Simulation summary

ωB97M-V//PBE0-D3(BJ) predicts that the gas-phase reaction BiCl2(OiPr) → BiCl2 + OiPr (remark: not checked against measurements) has a bond dissociation enthalpy at 298 K of 256.7 kJ/mol, a Gibbs energy of reaction at 298 K and 1 bar of 202 kJ/mol, a Gibbs energy of reaction at 500 K and 1 bar of 162 kJ/mol and a Gibbs energy of reaction at 700 K and 1 bar of 123 kJ/mol.
PBE0-D3(BJ) predicts that the gas-phase reaction BCl3(NCMe) → BCl3 + MeCN (NCMe: acetonitrile) (remark: this method missed its lab check) has a bond dissociation enthalpy at 298 K of 39.6 kJ/mol and a reaction entropy at 298 K and 1 bar of 148 J/(mol K).
ωB97M-V//PBE0-D3(BJ) gives the gas-phase reaction Cr(vtms)(CO)5 → Cr(vtms)(CO)4 + CO (vtms: vinyltrimethylsilane) (remark: this method missed its lab check) a bond dissociation enthalpy at 298 K of 113.8 kJ/mol, a Gibbs energy of reaction at 298 K and 1 bar of 69 kJ/mol, a Gibbs energy of reaction at 500 K and 1 bar of 38 kJ/mol and a Gibbs energy of reaction at 700 K and 1 bar of 7 kJ/mol.
ωB97M-V//PBE0-D3(BJ) gives the gas-phase reaction Sn(OSiMe3)4 → Sn(OSiMe3)3 + OSiMe3 (remark: not checked against measurements) a bond dissociation enthalpy at 298 K of 399.5 kJ/mol, a Gibbs energy of reaction at 298 K and 1 bar of 341 kJ/mol, a Gibbs energy of reaction at 500 K and 1 bar of 299 kJ/mol and a Gibbs energy of reaction at 700 K and 1 bar of 257 kJ/mol.